[r2SCAN+U] LuCuO3 (Pnma), (120) surface: specific surface energy = 1.34 J/m^2
[DFT-r2SCAN] Ca21Bi8Br18 (Fm-3m), (100) surface (remark: may be polar): specific surface energy = 0.31 J/m^2
[DFT-r2SCAN] Mn2FeRu (P4/mmm), (111) surface: specific surface energy = 2.07 J/m^2
[DFT-r2SCAN] NbRuCa2O7(110) surface (Ima2, no. 46) (remark: may be polar): specific surface energy = 1.23 J/m^2
[r2SCAN+rVV10] AgSbTe(100) surface (P2/c, no. 13): specific surface energy = 0.34 J/m^2
[DFT-r2SCAN] Ni4Co3B3(10-10) surface (P63mc, no. 186): specific surface energy = 2.37 J/m^2
[r2SCAN+rVV10] Cs3Sb2Br6Cl3(10-10) surface (P-3m1, no. 164): specific surface energy = 0.19 J/m^2
[DFT-r2SCAN] PdMnGe(101) surface (Pnma, no. 62): specific surface energy = 1.13 J/m^2
[DFT-r2SCAN] Ga2Co3Mn3(001) surface (Pmmm, no. 47): specific surface energy = 1.76 J/m^2
[DFT-r2SCAN] MAB phase AlMn2B2(151) surface: specific surface energy = 2.27 J/m^2
[DFT-r2SCAN] Fe12Ti12N5(110) surface (F-43m, no. 216): specific surface energy = 2.55 J/m^2
[DFT-r2SCAN] Mn3VTiZr(21-31) surface (R3m, no. 160): specific surface energy = 2.19 J/m^2
[DFT-r2SCAN] CsMgB3F12(01-12) surface (R-3, no. 148): specific surface energy = 0.22 J/m^2
[DFT-PBEsol] Rh5NiMg2Si2(210) surface (P4/mbm, no. 127): specific surface energy = 1.89 J/m^2
[r2SCAN+rVV10] Rh2MnSi (Fm-3m), (211) surface: specific surface energy = 2.28 J/m^2
[DFT-r2SCAN] B2 CdO(210) surface (remark: perhaps lowered by a distortion): specific surface energy = 0.73 J/m^2 [measured: CdO (Fm-3m): mean surface energy = 0.5 J/m² (rough surface enthalpy from heat of dissolution of powder, heat of solution calorimetry)]